First-principles data

r2SCAN+rVV10 gives CaSnS2 (No. 6) a ΔEf of -1.46 eV atom⁻¹.